First-principles data

At the vdW-DF2 level, atomic F adsorbed on Pt(111), with a quarter layer of O in fcc hollows (2×2) (coverage 0.94 per nm²) shows a shortest bond from adsorbate F to surface Pt of 2.02 Å.